| crystal | space group | system | functional | energy relative to the unstrained cell [meV/atom] | uniaxial stress, positive in tension [GPa] |
|---|---|---|---|---|---|
| Bi4SOSe2Cl4 | Cm, monoclinic | +3% uniaxial strain along [001] | rVV10 | 0.716 | 0.340 |